First-principles data

gaseous SbF2⁻, singlet, anion of: antimony difluoride / ωB97X-D3(BJ) / zero-point energy E_ZP 0.075 eV
elementary step 1,3-cyclohexadiene* → cyclo[CH2CHCHCHCHCH]* + H* over Ru(10-15), chd: 1,3-cyclohexadiene / harmonic transition-state theory on optB88-vdW//rev-vdW-DF2 (remark: the same calculation in rev-vdW-DF2 missed its lab check on barriers) / log10 k_f(200 °C) in s⁻¹ 10.4 / log10 k_f(300 °C) in s⁻¹ 10.8 / log10 k_f(400 °C) in s⁻¹ 11.1 / log₁₀(k_−1/s⁻¹), reverse step, per site with θ = 1 for each reacting adsorbate, T = 300 °C 6.5 / log10 γ at 300 °C, γ = reaction probability per gas-surface collision 0.0
GaAs (F-43m) with Te on 3.7% of the As sites (8.1×10²⁰ cm⁻³), periodic array of neutral dopants, at the undoped r2SCAN lattice, no spin-orbit coupling / DFT (r2SCAN) (remark: not checked against measurements) / L-valley energy relative to the conduction band minimum in the undoped host 0.410 eV / change from undoped to doped in the band-edge-referenced energy of the L conduction valley -0.025 eV
reaction 3 MoH2Cp2(g) + 4/3 SiH3Cl(g) → Mo3Si(s) + 1/3 SiCl4(g) + 6 CpH(g) + 2 H2(g) / ωB97M(2) with measured sublimation enthalpies and rev-vdW-DF2's formation energy of the solid (remark: the same calculation in ωB97M-V missed its lab check) / enthalpy change of the reaction at 298 K -0.65 eV
Si(111), with one H on each top Si atom, after replacing 0.9 H per nm² by F, reaction H(surface) + HF(g) → F(surface) + H2(g), 1.15 nm² cell / rev-vdW-DF2//r²SCAN+rVV10 (remark: r2SCAN+rVV10 missed its lab check on metals) / mean differential reaction energy over the range from zero to this coverage -0.98 eV
single Mo atom adsorbed on a pseudomorphic Cu bilayer on Ir(111) / r²SCAN+rVV10 (remark: this method missed its lab check on metal adatoms; the adatom is metastable, as it's lower once it enters or rearranges the surface; functionals disagree on its spin; the added element's arrangement is assumed) / adatom adsorption energy, E_ads = E(slab+atom) − E(slab) − E(atom) -2.523 eV
GaAs (F-43m), ordered substitutional alloy with Mg occupying 1/8 of the Ga sites, F-43m Ga7MgAs8 cell, zero net charge, (111)[11-2] shear deformation with all other strains free to relax / DFT (r2SCAN) / E_strain at shear strain γ = 1.4% 0.4 meV per atom / E_strain at shear strain γ = 3.5% 2.2 meV per atom / E_strain at shear strain γ = 7% 8.6 meV per atom / E_strain at shear strain γ = 10.5% 19.3 meV per atom / E_strain at shear strain γ = 14% 33.8 meV per atom / E_strain at shear strain γ = 17.5% 51.8 meV per atom
monoclinic HfO2, C_i, charge +1, spin 1/2, about C1 symmetry, nucleus: Hf with 7 O at 2.05 to 2.34 Å and 1 C at 2.32 Å, 2.32 Å from the atom with the most spin / hybrid DFT (HSE06) (remark: the isotropic part lacks core polarization) / A_iso(¹⁷⁷Hf) -18.2 MHz / axial part (A∥ − A_iso)/2 of the ¹⁷⁷Hf hyperfine tensor -0.72 MHz
model SiOCH: methylated a-SiO2, 2.8 Si-CH3 nm⁻², 1.4 OH nm⁻², reaction [C8H17O3P]H* + Ru(EtCp)2 → [C8H17O3P]Ru(EtCp)* + EtCpH (Ru(EtCp)2 = bis(ethylcyclopentadienyl)ruthenium) at a full inhibitor layer of octylphosphonic acid (bound by OctPO3H2 + OH* → PC8H18O3* + H2O; 0.7 per nm²), in-plane cell area 1.45 nm², pressure of the gas 10 Pa / transition-state theory on rev-vdW-DF2//r²SCAN+rVV10 (remark: not checked against measurements; an unconfirmed saddle; one patch of a glass that a learned potential made; the slab may have a lower form; with estimated vibrations) / Arrhenius activation energy of the surface reaction starting from the adsorbed state at 250 °C 1.88 eV / log10 of the rate constant from the adsorbed state in s⁻¹ at 250 °C -4.9 / log10(k_−1/s⁻¹) for the reverse step at 250 °C 5.4 / log10 of the forward turnover frequency in s⁻¹ at 250 °C, neglecting the reverse reaction -12.2
bare W(110) versus AlN(0001), with NH2 on three in four of the top Al atoms and NH3 on the rest, initial uptake of tetrakis(dimethylamido)hafnium after the inhibitor acetic acid (100 Pa; a layer with a one-molecule gap in each cell wherever it stays), precursor at 10 Pa / transition-state theory on rev-vdW-DF2//r²SCAN+rVV10 (no better than guessing on published processes) (remark: this method missed its lab check on sticking probabilities; first steps on ideal surfaces, not a film's selectivity; this approach missed its lab check on selectivity; uptake on W(110) is rough) / log10[uptake rate on W(110) / uptake rate on AlN] at 150 °C -20.7 / log10[uptake rate on W(110) / uptake rate on AlN] at 250 °C -17.2 / log10[uptake rate on W(110) / uptake rate on AlN] at 350 °C -14.8
the 180° domain wall on (10-10) in wurtzite MgTe, the zigzag inversion boundary IDB* / r²SCAN+rVV10 / d_mean(Mg) inside a domain 2.790 Å / mean bond length d_av of Mg in the domain-wall layer 2.787 Å / mean bond length of Mg at the moving wall's transition state 2.771 Å
rutile TiO2 (P42/mnm), Cu_Ti, charge -2, spin 1/2, about C2h symmetry, nucleus: O with 2 Ti at 1.82 to 1.91 Å and 1 Cu at 2.10 Å, 2.1 Å from the atom with the most spin, mean of 2 alike / hybrid DFT (HSE06) / p-orbital spin population in the atom's PAW sphere 0.029 electrons
dissociation of adsorbed Al(CH3)Cl into Al(CH3)* and Cl* on Al-terminated Al3Ta(110) / harmonic transition-state theory on rev-vdW-DF2 (remark: this method missed its lab check on barriers) / log10 k_f(200 °C) in s⁻¹ 8.5 / log10 k_f(300 °C) in s⁻¹ 9.5 / log10 k_f(400 °C) in s⁻¹ 10.2 / log₁₀(k_−1/s⁻¹), reverse step, per site with θ = 1 for each reacting adsorbate, T = 300 °C 13.1
β-Ga2O3 (C2/m) with Ge on 4.17% of the Ga sites (1.6×10²¹ cm⁻³), periodic array of neutral dopants, site beside 4 O, at the undoped r2SCAN lattice, site symmetry m, no spin-orbit coupling / LAK on r²SCAN geometries (remark: not checked against measurements; another form is close in energy, and other methods may prefer it) / ε_F − ε_c 1.320 eV
a-InZnO (In:Zn = 1:2), O atom (neighbours Zn at 2.07 Å (which has 4 O), In at 2.09 Å (4 O), In at 2.13 Å (5 O), In at 2.64 Å (5 O); 2.39 Å from the defect) at an O vacancy (charge +1; the missing O was bonded to 2 In and 1 Zn; nearest metals Zn at 1.7 Å, In at 1.8 Å, In at 2.3 Å, In at 3.3 Å and Zn at 3.6 Å) / HSE06 on r²SCAN geometries (remark: not checked against measurements; a learned potential made the glass; this form is never the stable one in HSE06) / ¹⁷O a_iso -44.3 MHz / ¹⁷O hyperfine tensor eigenvalue closest to zero -34.2 MHz / principal value of A(¹⁷O) with the second-largest magnitude -35.3 MHz / principal ¹⁷O HFCC (largest in magnitude) -63.5 MHz
Si-Ge bond breaking by H2O in the water-solvated Si(GeH3)2(OH)-GeH3 cluster model of SiGe, +3 explicit H2O, pure H2O, associative / PBE0-D3(BJ)/SMD//B3LYP-D4 (remark: this method missed its lab check) / ΔG(separated reactants → product complex) at 25 °C -44.1 kJ mol⁻¹